First-principles data

Compound  Symmetry  System  Method  Result
LiSb3O4Br2  Amm2  -1% biaxial strain in the (100) plane  PBEsol  calculated bandgap energy 1.6 eV
CaRhCoSnSi  Imm2  -  r2SCAN  V/N 18 Å³/atom